At the r2SCAN meta-GGA level, hexagonal CsAlSiO4 (space group P63, #173) shows a hole self-trapping energy of 0.56 eV and a depth of the self-trapped hole's level of 1.71 eV.
According to r2SCAN meta-GGA, tetragonal YBi(PO4)2 (space group I-4m2, #119) has a hole self-trapping energy of 0.34 eV and a depth of the self-trapped hole's level of 1.41 eV.